Rb2SeBr4I2 [C2/m] was studied in MACE-MPA-0 (machine-learned potential), where its formation energy equals -1.01 eV/atom. Within MS1, TiPdGe [P-62m] (remark: doubtful: it includes the strain energy of another functional's geometry) is found to have a formation energy of -0.81 eV/atom. Ti3Mo2Pt [P4/mmm] was studied in GGA-PBEsol, where its formation energy equals -0.43 eV/atom. Within GGA-PBEsol, FrScO2 [I-42d] is found to have a formation energy of -2.70 eV/atom. Within HSE, WPd3In2 [P4/mmm] is found to have a formation energy of -0.30 eV/atom. Within MACE-MPA-0 (machine-learned potential), Mo2AlRh [I4/mmm] is found to have a formation energy of -0.31 eV/atom. Within r²SCAN, MoGeSi [I4mm] is found to have a formation energy of -0.26 eV/atom. Within r²SCAN, SrPbO2 [Pmmn] is found to have a formation energy of -2.01 eV/atom. Hf2CSe [R-3m] was studied in PET-MAD-S 1.6 (machine-learned potential), where its formation energy equals -1.28 eV/atom. BeZn4S2Se3 [R3m] was studied in r2SCAN+rVV10, where its formation energy equals -0.89 eV/atom. Within TPSS, Ti3W3Al2C4 [P3m1] is found to have a formation energy of -0.57 eV/atom. HfPdCuSi2 [I-4m2] was studied in HSE, where its formation energy equals -0.67 eV/atom. Within PBEsol+D3(BJ), ordered Mg0.25Cd0.25Hg0.25Zn0.25O [Cm] is found to have a formation energy of -1.35 eV/atom. Within r²SCAN, K2Sr2AsP [P-4m2] is found to have a formation energy of -0.88 eV/atom. Within r²SCAN, BaScZn [P4/mmm] is found to have a formation energy of 0.03 eV/atom. Within vdW-DF3-opt1, InAl6P7 [R3m] (remark: doubtful: it includes the strain energy of another functional's geometry) is found to have a formation energy of -0.58 eV/atom.